Simulation summary

Within DFT-r2SCAN, C on the Si site at the coincidence interface between B20 CoSi(001) and Ti-terminated TiN(111) (area per solute 1.15 nm², supercell with 6:15 surface cells, rotation angle 0°, in-plane strains in TiN of 1.5% and -2.4%) (remark: not checked against measurements; an idealized interface, with no sites tried inside the TiN; may not be fully relaxed; the host has moments that may be an artifact; the interface was relaxed in a higher electronic state; the conductor would break within itself first) is found to have a free-surface segregation energy from a substitutional site in bulk CoSi (negative if bound) (solute on the CoSi fracture surface) of -1.46 eV.